GGA-PBEsol predicts that Hf3Zr2O10 (R-3m) (at 12 GPa) has an a-axis lattice constant of 3.514 Å, a lattice parameter c of 43.04 Å, a density of 9.501 g cm⁻³, an average distance from each atom to its closest neighbor of 2.144 Å, a smallest first-neighbour distance of oxygen of 2.136 Å and a longest O–neighbour distance in the first coordination sphere of 2.170 Å.

GGA-PBE gives Sr2NbTiO6 (P4/mmm, no. 123) an a-axis lattice constant of 4.003 Å, a lattice parameter c of 8.011 Å, a density of 5.330 g cm⁻³, an average distance from each atom to its closest neighbor of 2.146 Å, a smallest first-neighbour distance of titanium of 1.991 Å and a longest Ti–neighbour distance in the first coordination sphere of 2.002 Å.

r²SCAN predicts that HfTiSi2O8 (Pmmm, no. 47) (-4.5% biaxial strain parallel to (010)) has an a-axis lattice constant of 2.757 Å, a lattice parameter b of 6.417 Å, a lattice parameter c of 6.115 Å, a density of 6.301 g cm⁻³, an average distance from each atom to its closest neighbor of 1.802 Å and a smallest first-neighbour distance of titanium of 1.802 Å.

GGA-PBE gives rutile HfO2 (P42/mnm) an a-axis lattice constant of 4.868 Å, a lattice parameter c of 3.231 Å, a density of 9.130 g cm⁻³ and an average distance from each atom to its closest neighbor of 2.099 Å. Experiment gives HfO2 (phase not stated) a density of 10.108 g/cm³ (X-ray diffraction).